{"formula": "UO2(OH)2", "sg": "Cmce", "case": "(001) surface, ending in OH over O, from the bulk band edges", "xc": "HSE06", "conduction band minimum below the vacuum level [eV]": 4.27}
{"formula": "MgBi4O8", "sg": "P-1", "case": "(10-1) face, top layer Bi, then O, from the bulk band edges", "xc": "HSE06", "conduction band minimum below the vacuum level [eV]": 3.11}
{"formula": "W3MoSe4S4", "sg": "P-6m2", "case": "(0001) surface, ending in S over W, S, Se and Mo, from the bulk band edges", "xc": "HSE06", "conduction band minimum below the vacuum level [eV]": 4.18}
{"formula": "BeZnSe2", "sg": "P-4m2", "case": "(100) face, top layer BeSe, then ZnSe, from the bulk band edges", "xc": "r²SCAN", "conduction band minimum below the vacuum level [eV]": 3.02}
{"formula": "ordered Hg0.5Cd0.5Se", "sg": "Pmn2_1", "case": "(010) face, top layer a half-occupied layer of HgSe, then HgSe, from the bulk band edges", "xc": "HSE06", "conduction band minimum below the vacuum level [eV]": 5.29}
{"formula": "Au3LaF12", "sg": "R-3c", "case": "(10-11) face, top layer F, then F and F, from the bulk band edges", "xc": "HSE06", "conduction band minimum below the vacuum level [eV]": 5.93}
{"formula": "ZrCa6Se8", "sg": "Fm-3m", "case": "(100) face, top layer Ca2ZrSe4, then Se, from the bulk band edges", "xc": "r²SCAN+rVV10", "conduction band minimum below the vacuum level [eV]": 3.46}
{"formula": "CsHSO4", "sg": "P21/c", "case": "(001) surface, ending in H over O, from the bulk band edges", "xc": "r²SCAN", "conduction band minimum below the vacuum level [eV]": 0.69}
{"formula": "NaLaTiO4", "sg": "P4/nmm", "case": "(001) surface, ending in Na over O, from the bulk band edges", "xc": "HSE06", "conduction band minimum below the vacuum level [eV]": 1.65}
{"formula": "Ga4HgAs4S", "sg": "R3m", "case": "(11-20) face, top layer Ga4HgAs4S, then Ga4HgAs4S, from the bulk band edges", "xc": "HSE06", "conduction band minimum below the vacuum level [eV]": 4.35}
{"formula": "PbFCl-type NdSeF", "case": "(001) face, top layer Se, then Nd, from the bulk band edges", "xc": "r²SCAN", "remark": "4f levels left out", "conduction band minimum below the vacuum level [eV]": 5.01}
{"formula": "Cs2ZnCl4", "sg": "Pnma", "case": "(001) surface, ending in Cs over 2 Cl, from the bulk band edges", "xc": "r²SCAN+rVV10", "conduction band minimum below the vacuum level [eV]": 1.20}
{"formula": "NiAg2Sr2O2Se2", "sg": "I4/mmm", "case": "(001) face, top layer a half-occupied layer of Ag, then Se, from the bulk band edges", "xc": "r²SCAN", "conduction band minimum below the vacuum level [eV]": 4.70}
{"formula": "Ca4P2O", "sg": "I4/mmm", "case": "(103) surface, ending in half a plane of Ca over P, from the bulk band edges", "xc": "HSE06", "conduction band minimum below the vacuum level [eV]": 0.36}
{"formula": "ordered Ba0.75Sr0.25MoO4", "sg": "P1", "case": "(01-1) face, top layer BaSr, then 2 O, from the bulk band edges", "xc": "HSE06", "conduction band minimum below the vacuum level [eV]": 1.42}
{"formula": "ZnCu2Sr2O2S2", "sg": "I4/mmm", "case": "(103) face, top layer ZnO, then Sr, from the bulk band edges", "xc": "r²SCAN", "conduction band minimum below the vacuum level [eV]": 2.38}